DFT results

- rhombohedral P1 S2 Zr2 [R-3m]: r²SCAN+rVV10 Im ε_inter at ħω = 0.5 eV 0.05, Im ε_inter at ħω = 0.75 eV 1.3, Im ε_inter at ħω = 1 eV 4.0, Im ε_inter at ħω = 1.25 eV 9.6, Im ε_inter at ħω = 1.5 eV 17, Im ε_inter at ħω = 2 eV 6.9